Computed values

Calculations on nitrogen substituting for silicon with added hydrogen close to the interface between SiO2 and Si(001) (Si side of interface 1, d = 2.8 Å) with hybrid DFT (HSE06) (remark: one site in one model; includes a wider rearrangement of the stack; not checked against measurements) yield an energy released on trapping interstitial hydrogen from 7.1 Å inside the silicon (positive if bound, Fermi energy at the silicon valence band top) of 1.68 eV, an energy required to move the bound H to an interstitial site 7.1 Å into the Si when the Fermi level lies at mid-gap of Si of 2.31 eV and an energy cost of moving the bound H to an interstitial site 7.1 Å into the Si when the Fermi level lies at the Si conduction band minimum (CBM) of 1.64 eV.